Simulation summary

DFT (r2SCAN) gives the Al_{Zn}–V_{Zn} complex in cubic ZnTe [F-43m, #216] a lowest energy found relative to the nearest pair (charge -1, 6.11 Å apart) of 0.19 eV.
hybrid DFT (HSE06) predicts that In on Mo's site in Bi3InMo2O12 [C2/c] has a transition level above valence band (+3/+1) of 0.23 eV, a transition level below conduction band (+3/+1) of 3.72 eV, a transition level above valence band (+1/0) of 0.67 eV and a transition level below conduction band (+1/0) of 3.29 eV.
r²SCAN with HSE06 band edges predicts that the point defect N_{O} in rhombohedral BaAl2O7B2 [R32, #155] (site 18f at 0.03 0.57 0.93) has a transition level above valence band (+1/0) of 0.96 eV, a transition level below conduction band (+1/0) of 5.43 eV, a transition level above valence band (0/-1) of 3.17 eV and a transition level below conduction band (0/-1) of 3.21 eV.
DD-RSH-CAM predicts that the point defect Zn_{Se} in orthorhombic ZnMgSe2 [Pmc2_1, #26] (site 2b at 0.5 0.34 0.87) (remark: further charges may be stable) has a transition level above valence band (+2/+1) of 2.14 eV, a transition level below conduction band (+2/+1) of 1.66 eV, a transition level above valence band (+1/0) of 2.63 eV, a transition level below conduction band (+1/0) of 1.17 eV, a transition level above valence band (0/-1) of 3.40 eV and a transition level below conduction band (0/-1) of 0.40 eV.
DFT (r2SCAN) predicts that orthorhombic Zn2Dy (001) [Imma, #74] (terminated by 2 Zn over Dy) has a work function of 4.10 eV.
r²SCAN+rVV10 with HSE06 band edges predicts that the point defect F_{Te} in antifluorite K2Te (in the growth that favours it most) has a formation energy with Fermi level in mid gap of 0.87 eV.
DFT (r2SCAN) predicts that orthorhombic WP2 (021) (terminated by P over P and W) has a work function of 5.34 eV.
DFT (r2SCAN) predicts that tetragonal RuLaBN (110) [P4/nmm, #129] (terminated by a half-occupied layer of LaBN over Ru) has an outer atoms move out from slab middle (La) of -0.15 Å, an outer atoms move out from slab middle (B) of -0.38 Å and an outer atoms move out from slab middle (N) of -0.11 Å.
DFT (r2SCAN) predicts that cubic Pt3V (111) [Pm-3m, #221] (terminated by Pt3V over Pt3V) has a moment within spheres of topmost atoms (V) of 1.86 μB.
DD-RSH-CAM predicts that the point defect Dy_{Li} in rhombohedral AlLiK2H6 [R-3m, #166] (remark: 4f levels left out) has a transition level above valence band (+2/+1) of 2.91 eV, a transition level below conduction band (+2/+1) of 2.25 eV, a transition level above valence band (+1/0) of 3.77 eV, a transition level below conduction band (+1/0) of 1.39 eV, a transition level above valence band (0/-1) of 4.99 eV and a transition level below conduction band (0/-1) of 0.17 eV.
r²SCAN with HSE06 band edges predicts that the point defect As_{Ta} in orthorhombic Ta3N5 [Cmcm, #63] (site 8f at 0 0.13 0.56, in equilibrium with the phases into which the crystal would decompose) (remark: further charges may be stable) has a formation energy with Fermi level in mid gap of 4.13 eV.
r²SCAN+rVV10 gives monoclinic Ga2Sr3As4 (001) [C2/c, #15] (terminated by a half-occupied layer of Sr over GaAs) a mean surface energy of 0.71 J/m² and a mean tensile surface stress averaged over directions of 0.4 N/m.
r²SCAN+rVV10 predicts that orthorhombic CaKBr3 (010) [Pnma, #62] (terminated by a half-occupied layer of KBr over Br) has a filled surface states above valence top of 0.61 eV, an empty surface states below conduction bottom of 0.14 eV and a tensile surface stress averaged over directions of 0.1 N/m.
DFT (r2SCAN) predicts that orthorhombic Pd2Mn (013) [Pnma, #62] (terminated by Pd2Mn over Pd2Mn) has a surface energy of 1.57 J/m².
DFT (r2SCAN) predicts that the point defect V_{O}^{0} in trirutile Ta2ZnO6 (site 4f at 0.31 0.31 0, O-rich) has a formation energy of 5.68 eV.
DFT (r2SCAN) predicts that Ti migration by the interstitial mechanism in ZnSe (zinc-blende, charge +1, unpaired electrons: 3) (remark: The search reached its limit of time before it had tried every likely hop, so a lower path is likelier than usual; If the spin changes on the way, to 1 unpaired electrons, the barrier in r2SCAN could be as low as 1.28 eV; this method missed its lab check) has a migration barrier (in all three dimensions) of 1.47 eV.
hybrid DFT (HSE06) predicts that the point defect Ta_{Hf} in ferroelectric orthorhombic HfO2 (remark: some electrons of Ta_Hf(-4) may be the host's own) has a net spin moment (charge -4) of 1 μB.
DFT (r2SCAN) gives hole self-trapping in kesterite SnZnAg2S4 (remark: no self-trapped carrier was found) a trapping energy of 0.00 eV.
r²SCAN with HSE06 band edges predicts that the point defect V_{As} in monoclinic ZnGeAsP [Cc, #9] (remark: further charges may be stable) has a zero phonon line (electron capture at charge 0) of 1.01 eV, a relaxation energy (electron capture at charge 0) of 0.21 eV, a mean phonon energy (electron capture at charge 0) of 24 meV, a lower bound on the Huang Rhys factor (electron capture at charge 0) of 8.7, a classical barrier to nonradiative capture (electron capture at charge 0) of 0.76 eV and an emission peak if radiative (electron capture at charge 0) of 0.80 eV.
r²SCAN+rVV10 gives the (001) surface of Cs(NH3)OH [P21/c] (ending in H (out of CsH2) over O, O, H, CsH (out of CsH2), H, N, H, 2 H, Cs, H, N, N, H, Cs, 2 H, H, N, H and CsH2) an outer atoms move out from slab middle (H) of 0.20 Å.
r²SCAN with HSE06 band edges predicts that the point defect P_{i} in chalcopyrite Ga2AsP [I-42d, #122] has an emission width at 300 K (electron capture at charge 0) of 0.28 eV.
r²SCAN+rVV10 with HSE06 band edges gives the point defect Bi_{i} in monoclinic BiCa2F [P2_1/c, #14] a unpaired electrons (charge +2) of 1, a unpaired electrons (charge +1) of 0.00, a unpaired electrons (charge 0) of 1 and a unpaired electrons (charge -1) of 0.00.
hybrid DFT (HSE06) predicts that the point defect Si_{Al} in α-Al2O3 [R-3c, #167] (remark: shallow levels aren't counted) has a highest stable charge of 1 e.
DFT (r2SCAN) gives trigonal Pt2BaO6 (10-11) [P-31m, #162] (terminated by 2 O over Pt) a work function of 5.60 eV.
r²SCAN+rVV10 with HSE06 band edges gives Mn on Th's site in ThNBr [P4/nmm] (remark: further charges may be stable) a unpaired electrons (charge +2) of 1, a unpaired electrons (charge +1) of 2, a unpaired electrons (charge -1) of 4 and a unpaired electrons (charge -2) of 5.
r²SCAN with HSE06 band edges predicts that Al on Sn's site in TiSn3O8 [Immm] (site 2b at 0 0.5 0.5) has a unpaired electrons (charge +1) of 0.00, a unpaired electrons (charge 0) of 1 and a unpaired electrons (charge -1) of 0.00.
RPA+ on r²SCAN's orbitals gives migration of the P_{Si}–V_{Si} pair in 3C-SiC (charge state +1) (remark: In r2SCAN the search met a form with two or more host atoms on other elements' sites, 3.4 eV under the path's top; The program warned of excitonic_instability at the lowest form or on the highest hop, so an electronic state may not be the lowest; At the highest saddle the closed shell isn't the lowest electronic state; If the spin changes on the way, to 2 unpaired electrons, the barrier in r2SCAN could be as low as 5.68 eV; If the spin changes on the way, to 2 unpaired electrons, the barrier in HSE06 could be as low as 6.40 eV; r2SCAN's gap at that k-point is only 0.21 eV in one structure, and the RPA is unsure at small gaps; this method missed its lab check) a migration barrier (in all three dimensions) of 6.57 eV.
DD-RSH-CAM gives the point defect Sb_{Se} in monoclinic BaSe2 [C2/c, #15] (remark: further charges may be stable) a transition level above valence band (+1/-1) of 1.10 eV and a transition level below conduction band (+1/-1) of 0.89 eV.
hybrid DFT (HSE06) gives S on Ge's site next to interstitial H in diamond-cubic Ge [Fd-3m] a binding energy (positive if they attract) (S_Ge(0) + H_i(+1) → S_Ge–H_i(+1)) of 1.79 eV.
r²SCAN with HSE06 band edges gives the point defect V_{K} in triclinic NbLi4KO5 [P-1, #2] (in the growth that favours it most) (remark: further charges may be stable) a formation energy with Fermi level in mid gap of -0.30 eV.
DD-RSH-CAM gives the point defect V_{Te} in monoclinic Al2Cu2TeSe3 [C2, #5] a transition level above valence band (+2/0) of 0.67 eV, a transition level below conduction band (+2/0) of 2.03 eV, a transition level above valence band (0/-1) of 2.03 eV, a transition level below conduction band (0/-1) of 0.67 eV, a transition level above valence band (-1/-2) of 2.14 eV and a transition level below conduction band (-1/-2) of 0.57 eV.
DFT (r2SCAN) predicts that the Hf_{Si}–Mg_{Si} complex in α-quartz SiO2 [P3_221, #154] (remark: the host may rearrange around Hf_Si–Mg_Si(0)) has a transition level above valence band (0/-1) of 2.47 eV.